First-principles data

| Compound | Space group | System | Functional | Strength per volume of all the infrared lines between 50 and 130 cm⁻¹ in HSE06 [km/mol per Å³] | Highest vibration at Γ, without the longitudinal shift, in HSE06 [cm⁻¹] |
|---|---|---|---|---|---|
| Ga<sub>3</sub>O<sub>3</sub>N | No. 166 | window: 50 130 | HSE06 | 0.00 | 796 |